DFT results

| Compound | System | Theory | Remark | Result |
|---|---|---|---|---|
| polar orthorhombic (Pca21) Hf0.5Zr0.5O2 with B on 12.5% of the cation sites and compensating vacancies on 3.12% of the O sites | fully relaxed (zero stress), one Hf14Zr14B4O62 SQS realization, single ferroelectric domain, Voigt axes 1 ∥ long lattice vector and 3 ∥ P counted from fluorite | LDA | not checked against measurements | piezoelectric coefficient e33 -0.91 C/m2; piezoelectric coefficient e31 -0.80 C/m2; piezoelectric coefficient e32 -0.64 C/m2; piezoelectric coefficient e15 -0.11 C/m2; piezoelectric coefficient e24 0.41 C/m2 |
| aqueous-phase Si–N bond cleavage by H2O, aided by F⁻, in the SiN_x model cluster Si(NH2)2F-NHSiH3 | with 3 extra explicit water molecules and 1 M etchant, via an associative route other than the lowest route identified | PBE0-D3(BJ)/SMD//B3LYP-D4 | this method missed its lab check; ωB97M-V's Si-N barriers are far below those from measured etch rates | Δ‡G at 25 °C (greatest increase from the reactants or any preceding local minimum) 66.9 kJ/mol |